First-principles data

r2SCAN run on B20 RuSi, Ca atom occupying a Ru lattice site, substitution level 1/16 finished: substitution energy = 2.78 eV
PBEsol run on ordered Ba0.5Sr0.5Se0.5Te0.5 (R3m), (11-20)-oriented surface, 9.3 Å thin film finished: ionization potential = 4.13 eV
r2SCAN run on Mg3PtAl3Ge2 (P-62m), Si substituting for Ge, 1 in 6 finished: lattice constant a = 6.732 Å, lattice constant c = 4.000 Å, mean distance from the doped site to its 9 nearest neighbours = 2.761 Å, change in volume per atom = -0.364 %
optB86b-vdW run on RuIr2NiAl4 (P4mm) finished: density of states within about 0.2 eV of the Fermi level = 0.221 states/eV per atom
r2SCAN run on TaNbCo5Ni (P4/mmm), Fe atom occupying a Co lattice site (next to 8 Co and 4 Nb), substitution level 1/20 (remark: doubtful: the cells may be in different spin or electronic states, so their differences needn't come from the stated change) finished: change in volume per atom = 1.553 %
r2SCAN run on Hf3Zr2Mn (Cmmm) finished: volume = 20.4 Å³ per atom
PBEsol run on Ga2BAs2Sb (Imm2) finished: bulk modulus = 78 GPa
DD-RSH-CAM run on TlCdF2Cl (P4mm), Br atom occupying a Cl lattice site, Br doping level: 25% finished: calculated widest gap near the Fermi level = 4.787 eV, calculated gap between filled and empty levels = 4.787 eV